Simulation summary

PBEsol gives aluminum atoms randomly occupying yttrium lattice sites in AlY (Cmcm, no. 63) (6.2 per 100 lattice sites, or 12% of the Y sites) (remark: even the perfect host changes shape in PBEsol, so it may not keep this structure; the lattice partly rebuilt itself on relaxing; a cell changed shape, which a film might not allow) a root mean square deviation (RMSD) of atomic positions from the lattice sites of 0.35 angstrom and a largest principal strain against the perfect crystal at equal volume, in any cell, uncertain by up to 2 points of 13.4 %.